Relaxed structures from a DFT study of RuCpEt(CO)2 adsorbed on bare Cu2O(111)

They can include metastable forms and reference structures, such as a clean host or a free molecule. Learned potentials proposed many of the starting structures, and made any amorphous part.

A slab (C9Cu64H10O34Ru), relaxed in r2SCAN+rVV10 with the first 48 atoms held:
118
Lattice="11.9648 0 0 -5.9824 10.3618 0 0 0 30" pbc="T T F"
O 3.5 1.739 5
O 9.482 1.739 5
O 0.509 6.92 5
O 6.491 6.92 5
Cu -1.04 2.603 5.627
Cu 4.942 2.603 5.627
Cu -4.031 7.784 5.627
Cu 1.951 7.784 5.627
Cu 3.378 0.077 5.687
Cu 9.361 0.077 5.687
Cu 2.124 2.662 5.716
Cu 8.107 2.662 5.716
Cu 0.387 5.258 5.687
Cu 6.369 5.258 5.687
Cu -0.867 7.843 5.716
Cu 5.116 7.843 5.716
O 0.505 3.472 6.111
O 6.487 3.472 6.111
O -2.486 8.653 6.111
O 3.496 8.653 6.111
Cu -2.011 4.684 6.224
Cu 3.971 4.684 6.224
Cu -5.002 9.865 6.224
Cu 0.98 9.865 6.224
O -0.15 0.395 7.472
O 5.833 0.395 7.472
O -3.141 5.576 7.472
O 2.841 5.576 7.472
Cu 0.05 3.676 7.914
Cu 6.032 3.676 7.914
Cu -2.941 8.857 7.914
Cu 3.041 8.857 7.914
Cu 1.334 1.229 8.211
Cu 4.325 1.218 8.158
Cu 7.316 1.229 8.211
Cu 10.307 1.218 8.158
Cu -1.658 6.41 8.211
Cu 1.334 6.399 8.158
Cu 4.325 6.41 8.211
Cu 7.316 6.399 8.158
Cu 2.772 3.872 8.253
Cu 8.754 3.872 8.253
Cu -0.219 9.053 8.253
Cu 5.763 9.053 8.253
O 2.842 2.11 8.836
O 8.824 2.11 8.836
O -0.149 7.291 8.836
O 5.833 7.291 8.836
O 5.732 3.91 9.741
O -3.333 8.955 9.734
O 2.786 9.118 9.742
O -0.2 3.563 9.757
Cu 1.232 4.642 10.273
Cu 7.326 4.707 10.285
Cu -1.809 9.88 10.267
Cu 5.694 2.184 10.411
Cu 4.228 4.794 10.357
Cu -3.192 7.219 10.368
Cu 2.754 7.385 10.412
Cu 1.263 9.992 10.358
Cu -1.647 4.489 10.453
Cu -0.211 1.88 10.59
Cu -4.796 9.749 10.575
Cu 4.273 9.847 10.608
Cu 2.8 1.836 10.653
Cu 8.641 2.106 10.657
Cu -0.121 7.013 10.653
Cu 5.653 7.248 10.657
O 5.66 0.425 10.944
O -3.089 5.493 11.021
O 2.685 5.623 10.96
O 11.743 0.216 11.472
Cu 2.564 4.411 12.411
Cu -0.427 9.573 12.385
O 2.865 1.418 12.459
O 8.431 2.164 12.482
O -0.044 6.654 12.472
O 5.518 7.194 12.496
Cu 7.882 5.311 12.625
Cu 8.326 0.319 12.744
Cu 10.161 2.836 12.703
Cu 0.04 4.853 12.844
Cu 7.257 7.762 12.83
Cu 3.974 8.179 12.766
Cu -3.038 9.951 12.798
Cu 1.338 2.379 12.883
Cu 4.153 2.652 12.919
Cu 6.902 3.066 12.923
Cu 5.463 5.395 12.921
Cu -1.601 7.521 12.914
Cu 1.245 7.896 12.885
Cu -5.802 10.195 13.311
O 2.524 9.018 13.446
O -0.17 3.174 13.451
O -3.109 8.277 13.515
O 5.387 3.744 13.636
O 10.036 1.098 14.722
C 11.018 0.483 14.834
H 5.569 7.132 14.864
O 2.953 0.985 15.429
C 1.945 0.431 15.485
H -3.914 7.455 15.827
C 5.835 7.647 15.774
Ru -5.618 9.893 15.864
C 7.14 7.801 16.294
H 0.11 2.206 16.387
H 3.846 8.357 16.514
C 4.915 8.293 16.657
C 0.035 1.346 17.053
H 10.96 1.273 17.374
C -4.926 8.554 17.509
C 5.656 8.83 17.735
H 2.017 1.579 17.927
C 0.972 1.507 18.233
H -4.109 8.827 18.158
H 5.251 9.392 18.561
H 0.732 2.432 18.771
H 0.894 0.691 18.953

A slab (C9Cu64H10O34Ru), relaxed in r2SCAN+rVV10 with the first 48 atoms held:
118
Lattice="11.9648 0 0 -5.9824 10.3618 0 0 0 30" pbc="T T F"
O 3.5 1.739 5
O 9.482 1.739 5
O 0.509 6.92 5
O 6.491 6.92 5
Cu -1.04 2.603 5.627
Cu 4.942 2.603 5.627
Cu -4.031 7.784 5.627
Cu 1.951 7.784 5.627
Cu 3.378 0.077 5.687
Cu 9.361 0.077 5.687
Cu 2.124 2.662 5.716
Cu 8.107 2.662 5.716
Cu 0.387 5.258 5.687
Cu 6.369 5.258 5.687
Cu -0.867 7.843 5.716
Cu 5.116 7.843 5.716
O 0.505 3.472 6.111
O 6.487 3.472 6.111
O -2.486 8.653 6.111
O 3.496 8.653 6.111
Cu -2.011 4.684 6.224
Cu 3.971 4.684 6.224
Cu -5.002 9.865 6.224
Cu 0.98 9.865 6.224
O -0.15 0.395 7.472
O 5.833 0.395 7.472
O -3.141 5.576 7.472
O 2.841 5.576 7.472
Cu 0.05 3.676 7.914
Cu 6.032 3.676 7.914
Cu -2.941 8.857 7.914
Cu 3.041 8.857 7.914
Cu 1.334 1.229 8.211
Cu 4.325 1.218 8.158
Cu 7.316 1.229 8.211
Cu 10.307 1.218 8.158
Cu -1.658 6.41 8.211
Cu 1.334 6.399 8.158
Cu 4.325 6.41 8.211
Cu 7.316 6.399 8.158
Cu 2.772 3.872 8.253
Cu 8.754 3.872 8.253
Cu -0.219 9.053 8.253
Cu 5.763 9.053 8.253
O 2.842 2.11 8.836
O 8.824 2.11 8.836
O -0.149 7.291 8.836
O 5.833 7.291 8.836
O 5.748 3.871 9.747
O -3.31 9.015 9.73
O -0.246 3.555 9.758
O 2.828 9.044 9.752
Cu 1.219 4.6 10.261
Cu 7.289 4.766 10.293
Cu -1.779 9.886 10.317
Cu 1.293 9.934 10.311
Cu 5.726 2.141 10.407
Cu -1.678 4.537 10.403
Cu 4.238 4.728 10.384
Cu -3.202 7.284 10.379
Cu 2.796 7.308 10.415
Cu -0.238 1.867 10.588
Cu -0.107 6.976 10.645
Cu -4.784 9.777 10.586
Cu 4.306 9.775 10.631
Cu 2.769 1.882 10.656
Cu 8.642 1.939 10.65
Cu 5.805 7.181 10.659
O 5.714 0.386 10.961
O 2.69 5.548 10.968
O -3.109 5.55 10.996
O 11.738 0.213 11.491
O -0.034 6.555 12.449
Cu -0.122 9.5 12.379
O 2.779 1.537 12.474
O 8.413 1.738 12.468
Cu 2.434 4.402 12.451
O 5.834 7.049 12.491
Cu 8.334 4.62 12.554
Cu 10.003 2.665 12.796
Cu 5.797 5.231 12.841
Cu -4.469 7.818 12.79
Cu 4.218 7.921 12.762
Cu -3.01 10.086 12.813
Cu 2.385 10.264 12.801
Cu 1.199 2.395 12.915
Cu 4.161 2.679 12.893
Cu -0.088 4.774 12.89
Cu -1.489 7.563 12.908
Cu 1.358 7.657 12.925
Cu 6.957 2.722 12.952
Cu -5.704 10.109 13.301
O -0.344 3.113 13.519
O -2.923 8.421 13.527
O 2.737 8.632 13.518
O 5.533 3.61 13.592
O 10.036 0.849 14.696
C 11.065 0.311 14.81
H 6.021 7.003 14.832
C 1.965 0.523 15.51
O 2.912 1.177 15.469
C 6.193 7.543 15.751
H -3.554 7.595 15.89
Ru -5.511 9.835 15.86
C -4.513 7.838 16.322
H -0.037 2.111 16.39
H 4.111 8.035 16.407
C 5.173 8.085 16.595
C -0.052 1.242 17.049
H 10.875 1.074 17.341
C -4.744 8.574 17.529
C 5.808 8.698 17.7
H 1.878 1.637 17.98
H -3.987 8.933 18.209
C 0.834 1.478 18.256
H 5.312 9.211 18.508
H 0.502 2.377 18.787
H 0.803 0.655 18.973
